Simulation summary

* the reaction cyclo[C(CHCH3)CHCHCHCH]* → cyclo[C(CHCH2)CHCHCHCH]* + H* on Ir(111): RPBE//rev-vdW-DF2 (remark: not checked against measurements) reaction energy with each species adsorbed separately 0.09 eV
* hydroxylated m-ZrO2(-111), bridging OH coverage 4.5 nm⁻², reaction O-H* + RuCp2 → O-Ru(C5H5)* + CpH (RuCp2 = bis(cyclopentadienyl)ruthenium), 1.33 nm² cell: r2SCAN+rVV10 (remark: not checked against measurements) ΔEr for forming the adsorbed products from the non-interacting reactants 0.40 eV, overall reaction energy, separated reactants to separated products 2.09 eV, ΔE_rxn (separated reactants → separated products, surface annealed) 0.84 eV, by-product desorption energy 1.68 eV
* reaction AlH(N(CH3)2)2* → Al(N(CH3)2)2* + H* on Al/Ni-terminated NiAl(110): optB88-vdW//rev-vdW-DF2 (remark: this method puts whole depositions too far uphill) reaction energy with each species adsorbed separately 0.05 eV
* a-SiO2 with a surface OH coverage of 4.1 per nm², reaction CoCp(CO)2 → Co(C5H5)(CO)* + CO (CoCp(CO)2 = dicarbonyl(cyclopentadienyl)cobalt), 1.45 nm² cell: rev-vdW-DF2//r2SCAN+rVV10 (remark: not checked against measurements; one patch of a glass that a learned potential made; the slab has a lower form) ΔEr for forming the adsorbed products from the non-interacting reactants 1.25 eV, overall reaction energy, separated reactants to separated products 1.41 eV, by-product desorption energy 0.16 eV